First-principles data

r2SCAN gives Sc3Pd2Al3Si (P-62m) a lattice parameter a of 7.101 Å, a unit-cell parameter c of 3.613 Å, a ρ of 4.807 g/cm3, an average nearest-neighbor distance of 2.680 Å and a shortest interatomic distance of 2.593 Å.
HSE06 gives silicon on the oxygen site (next to 1 In and 2 Ta) in wolframite indium tantalate (P2/c) (site fraction 1/16) a lattice parameter a of 4.732 Å, a b-axis length of 6.046 Å, a unit-cell parameter c of 5.377 Å, an average nearest-neighbor distance at the 3-coordinate dopant site of 2.222 Å and a relative change in volume per atom of 6.104 %.
r2SCAN predicts that Co substituting for Ga in zinc-blende GaN (F-43m) (1 in 16) has a lattice parameter a of 4.497 Å, an average nearest-neighbor distance at the 4-coordinate dopant site of 1.946 Å and a relative change in volume per atom of -0.080 %.
r2SCAN predicts that SrIr2O6 (P-31m) has a lattice parameter a of 5.305 Å and a unit-cell parameter c of 5.200 Å.